Calculated properties

Calculations on ZnSiN₂ (zinc silicon nitride) [I4̄2d] (-1.2% equibiaxial strain in (001)) with GGA-PBEsol yield a strain energy of 2.700 meV atom⁻¹ and a mean biaxial stress (tension positive) of -3.487 GPa.

Calculations on KRb₃Pd₂H₄ [Amm2] ([010] axis strained by -2.4%, remaining dimensions unchanged) with GGA-PBEsol yield a strain energy of 1.610 meV atom⁻¹ and a uniaxial stress (tension positive) of -1.007 GPa.

With GGA-PBEsol, we obtain for CdAlSbSe [R3m] (-3.6% biaxial strain parallel to (0001), zero out-of-plane strain) a strain energy of 31.64 meV atom⁻¹ and a mean biaxial stress (tension positive) of -5.170 GPa.

With GGA-PBEsol, we obtain for NbAs (niobium arsenide) [I4₁md] (-1% equibiaxial strain in (110)) a strain energy of 4.674 meV atom⁻¹ and a mean biaxial stress (tension positive) of -4.323 GPa.

Calculations on Zn6Te5S [Cm] (+2% biaxial strain in the (001) plane, other dimensions held) with rVV10 yield a strain energy of 6.609 meV atom⁻¹ and a mean biaxial stress (tension positive) of 1.827 GPa.

With r²SCAN, we obtain for In₅GaAsPSb₄ [Cm] (uniaxial [100] strain of +0.5%) a strain energy of 0.126 meV atom⁻¹ and a uniaxial stress (tension positive) of 0.258 GPa.

With r²SCAN+D3(BJ)-ATM, we obtain for rhombohedral Sb [R-3m] (-1% biaxial strain in the (11-20) plane) a strain energy of 1.539 meV atom⁻¹ and a mean biaxial stress (tension positive) of -0.803 GPa.

With r²SCAN+D3(BJ), we obtain for LaH₂I [P3̄m1] (shear strain of +3.6% between the [112̄0] and [0001] directions) a strain energy of 0.654 meV atom⁻¹ and a shear stress of 0.272 GPa.

Calculations on rock-salt ZnO [Fm-3m] (-1.5% uniaxial strain along [111]) with PBEsol+D4 yield a strain energy of 1.503 meV atom⁻¹ and a uniaxial stress (tension positive) of -3.317 GPa.

Calculations on InAlP₂ [P4̄m2] (+3% equibiaxial strain in (100)) with LDA yield a strain energy of 19.18 meV atom⁻¹ and a mean biaxial stress (tension positive) of 4.472 GPa.

With GGA-PBEsol, we obtain for B3 beryllium sulphide (+2% biaxial strain parallel to (110), zero out-of-plane strain) a strain energy of 8.117 meV atom⁻¹ and a mean biaxial stress (tension positive) of 4.474 GPa.

Calculations on NaLiCdO₂ [P3m1] (-3% equibiaxial strain in (112̄0)) with r²SCAN yield a strain energy of 9.426 meV atom⁻¹ and a mean biaxial stress (tension positive) of -4.226 GPa.

Calculations on AgTeF₆ [Fm3̄m] (+0.8% equibiaxial strain in (111)) with PET-MAD-S 1.6 (machine-learned potential) yield a strain energy of 0.044 meV atom⁻¹ and a mean biaxial stress (tension positive) of 0.061 GPa.

With MACE-MPA-0 (machine-learned potential), we obtain for Cd₄S₃Se [I4/mmm] (uniaxial [100] strain of -2%) a strain energy of 2.407 meV atom⁻¹ and a uniaxial stress (tension positive) of -1.809 GPa.

Calculations on MgZn₂SSe₂ [I4̄m2] (+1% equibiaxial strain in (100)) with r²SCAN yield a strain energy of 1.566 meV atom⁻¹ and a mean biaxial stress (tension positive) of 1.162 GPa.

With rVV10, we obtain for Ga₄Te₃Se [Pm] (shear strain of +4.5% between the [100] and [010] directions) a strain energy of 4.854 meV atom⁻¹ and a shear stress of 1.144 GPa.

Calculations on AlBAsSb [Pmm2] (+1% biaxial strain parallel to (001), zero out-of-plane strain) with PET-MAD-S 1.6 (machine-learned potential) yield a strain energy of 2.065 meV atom⁻¹ and a mean biaxial stress (tension positive) of 1.572 GPa.

With MS-PBEl, we obtain for Cs₂ZnF₅ [P4/mmm] (-1% equibiaxial strain in (001)) a strain energy of 0.720 meV atom⁻¹ and a mean biaxial stress (tension positive) of -0.317 GPa.

With LDA, we obtain for SrPtTeO₆ [P312] (-4.5% biaxial strain parallel to (0001), zero out-of-plane strain) a strain energy of 69.83 meV atom⁻¹ and a mean biaxial stress (tension positive) of -19.69 GPa.

Calculations on 3R-cuprous aluminate (+1% equibiaxial strain in (101̄0)) with r²SCAN-L yield a strain energy of 2.755 meV atom⁻¹ and a mean biaxial stress (tension positive) of 4.654 GPa.

Calculations on SrHgSi [P63/mmc] (+2.4% uniaxial strain along [0001]) with r²SCAN yield a strain energy of 2.968 meV atom⁻¹.

With r²SCAN, we obtain for Hg2GeSiAs4 [I-4] (+1% uniaxial strain along [001]) a strain energy of 0.395 meV atom⁻¹ and a uniaxial stress (tension positive) of 0.518 GPa.

With PET-OMAD-S (machine-learned potential), we obtain for InGa6As5Sb2 [Imm2] (+1% biaxial strain in the (001) plane) a strain energy of 1.232 meV atom⁻¹ and a mean biaxial stress (tension positive) of 0.775 GPa.

Calculations on Rb₂I₂BrCl [Cm] (shear strain of +1.12% between the [001] and [010] directions) with LDA yield a strain energy of 0.229 meV atom⁻¹ and a shear stress of 0.138 GPa.